Calculated properties

[PET-OMat-S (machine-learned potential)] TiNbO₄ (space group Cmmm), under uniaxial strain of +1% in the [001] direction: energy relative to the unstrained cell = 1.038 meV/atom, uniaxial stress, positive in tension = 2.788 GPa
[SevenNet-0+D3(BJ) (machine-learned potential)] Ga2AsSb (space group Pmc21), +1% uniaxial strain along [100]: energy relative to the unstrained cell = 0.411 meV/atom, uniaxial stress, positive in tension = 0.511 GPa
[SevenNet-l3i5+D3(BJ) (machine-learned potential)] Mo₄SSe₇ (space group P3m1), +0.8% equibiaxial strain in (0001): energy relative to the unstrained cell = 1.595 meV/atom, mean in-plane stress, positive in tension = 1.603 GPa
[rigid-ion Morse (force field)] Mg₂ZnO₃ (space group P3̄m1), under uniaxial strain of -1.2% in the [0001] direction: energy relative to the unstrained cell = 1.157 meV/atom, uniaxial stress, positive in tension = -3.274 GPa
[GGA-PBE] PbSnO₃ (space group Amm2), under uniaxial strain of -1% in the [001] direction: energy relative to the unstrained cell = 0.760 meV/atom, uniaxial stress, positive in tension = -1.585 GPa
[PBE+D3(BJ)] Be3MgO4 (space group I-42m), -0.5% biaxial strain in the (100) plane: energy relative to the unstrained cell = 0.343 meV/atom, mean in-plane stress, positive in tension = -1.385 GPa
[GGA-PBEsol] Cs₂YAsSe (space group P6̄m2), under uniaxial strain of +2.4% in the [112̄0] direction: energy relative to the unstrained cell = 0.271 meV/atom, uniaxial stress, positive in tension = 0.078 GPa
[PET-MAD-S 1.6 (machine-learned potential)] Sr4ZrTi3O12 (space group Pmmm), +1% biaxial strain in the (010) plane, other dimensions held: energy relative to the unstrained cell = 3.223 meV/atom, mean in-plane stress, positive in tension = 3.979 GPa